r2SCAN predicts that Y4NiPd3 in Pm, no. 6 has a single-crystal elastic constant C46 of 0.8 GPa.
r2SCAN+rVV10 predicts that In3AsP2 in Cc, no. 9 has a mean atoms-in-molecules (AIM) charge on In of 0.92 e, a mean atoms-in-molecules (AIM) charge on As of -0.85 e and a mean atoms-in-molecules (AIM) charge on P of -0.96 e.
r2SCAN predicts that HfZr2InC in P4/mmm, no. 123 has a mean atoms-in-molecules (AIM) charge on Hf of 1.27 e, a mean atoms-in-molecules (AIM) charge on Zr of 1.33 e, a mean atoms-in-molecules (AIM) charge on In of -1.52 e and a mean atoms-in-molecules (AIM) charge on C of -2.41 e.
r2SCAN gives Ba2AuIn7 in P-4m2, no. 115 an absorption cross section per particle volume (C_abs/V) for a small sphere immersed in water, 400 to 700 nm of 14 μm²/μm³ and an absorption cross section per particle volume (C_abs/V) for a small sphere immersed in water, 700 to 1350 nm of 5.5 μm²/μm³.
HSE06 gives KAgZrSe3 in P21/m a theoretical energy band gap of 1.1 eV.
r2SCAN predicts that SrIr2In5 in Immm, no. 71 has a single-crystal elastic constant C44 of 29.9 GPa, a single-crystal elastic constant C55 of 30.0 GPa and a single-crystal elastic constant C66 of 42.3 GPa.
r2SCAN predicts that TaMnFeCo in F-43m, no. 216 has a saturation magnetic polarisation J_s of 1.14 T and a spin polarization at E_F of 76 %.
r2SCAN predicts that the 121Sb Mössbauer effect in Hf3Zr3GeSb2 in P-62m, no. 189 has a Sb isomer shift relative to InSb of 2.46 mm/s, a Sb quadrupole coupling constant of -0.50 mm/s, an electric field gradient V_zz at Sb of 1.15 ×10²¹ V/m² and a Sb-site field-gradient asymmetry parameter of 0.00.